Simulation summary

* V2WCr2As4 (space group C2/m): DFT-PBEsol net spin moment 0.0 μB/atom
* LiHf2S4 (space group Fd-3m): r2SCAN+rVV10 net spin moment 0.0 μB/atom
* GaAsO3 (space group C2/c): r2SCAN+rVV10 net spin moment 0.0 μB/atom
* Mg3Pt4Au2Ga2Bi (space group I4/mmm): DFT (r2SCAN) net spin moment 0.0 μB/atom
* HoZnPO (space group P63mc): DFT (r2SCAN) (remark: 4f moments left out) net spin moment 0.0 μB/atom
* V2B (space group I4/mcm): DFT (r2SCAN) net spin moment 0.0 μB/atom
* κ-Ga2O3: hybrid DFT (HSE06) net spin moment 0.0 μB/atom
* Na2Co5O10 (space group P-1): r2SCAN+U+rVV10 net spin moment 0.0 μB/atom